DFT results

HSE06 predicts that NaCuCdS2 (space group P3m1) (at 6 GPa) has a cell parameter a of 3.902 Å, a unit-cell parameter c of 6.951 Å, a volumetric mass density of 4.765 g/cm3, a mean nearest-neighbor separation of 2.460 Å, a minimum distance from Cd to its nearest neighbors of 2.483 Å and a maximum first-shell bond length around cadmium of 2.516 Å.

HSE06 predicts that Li2AuTaSe2S2 (space group Fmm2) has a computed band-gap energy of 1.4 eV.